Formula  Space group  System  Theory  Remark  Result
FePb2  I4/mcm  -  r2SCAN  -  total magnetic moment per atom 0.94 μB/atom
CTiV  Cm  -  r2SCAN  -  mean V-site bond distance (CN = 3) 2.022 Å
IrMgPtTi  F-43m  -  WC  -  average volume per atom 15.0 A^3/atom
B2 AlNi  -  uniaxial ε_[110] = +2%, ε⊥ = 0  mBEEF  -  density of states N(E) averaged over approximately EF ± 0.2 eV 0.401 states/eV per atom; mean Fermi velocity ⟨vF⟩ 7.274 10⁵ m/s; E(ε) − E(0) 5.154 meV atom⁻¹; σ_uniaxial (tensile > 0) 6.733 GPa
As2In6PSb3  C2  -  r2SCAN  -  average distance between As and its 4 nearest neighbours 2.661 Å; average distance between Sb and its 4 nearest neighbours 2.818 Å
MgBeZnSe3  P3m1  +3.6% shear strain between [1-100] and [0001]  HSE06  -  computed bandgap 3.19 eV
Au2F8LiNa  C2/m  (001)-plane biaxial strain: +3.6%  G0W0+BSE  -  Eb (lowest direct exciton) 4.808 eV
NbS8W3  R-3m  -  r2SCAN+D3(BJ)  -  average volume per atom 18.4 A^3/atom
ScRuNiAl  F-43m  -  LDA  -  density of states N(E) averaged over approximately EF ± 0.2 eV 0.261 states/eV per atom; mean Fermi velocity ⟨vF⟩ 3.555 10⁵ m/s
Ga2Al3N5  Imm2  at 15 GPa  PET-OMat-S (machine-learned potential)  -  average κL at 300 K 126.2 W/(m K); isotropic average of the lattice thermal conductivity tensor at 300 K in the absence of isotopic disorder 135.2 W/(m K)
P4ReTaW2  P-6m2  -  PBEsol  without LO-TO splitting  top zone-centre optical mode 440 cm⁻¹
Cs3CuRb2Sb2  R-3m  +4.5% shear, axes [0001] and [11-20]  PBEsol  without LO-TO splitting  top zone-centre optical mode 235 cm⁻¹
GeO4Sn  P2/c  -  PBEsol  -  bulk modulus B0 209 GPa
Cd2Ga2O5  R3m  -  DSH  -  computed lowest direct bandgap 2.080 eV
Cl2LiTl  Cmcm  (010)-plane biaxial strain: +3%  PBEsol  -  average volume per atom 25.4 A^3/atom
Al3Au4Ga  P4/mmm  -  r2SCAN  -  average volume per atom 16.5 A^3/atom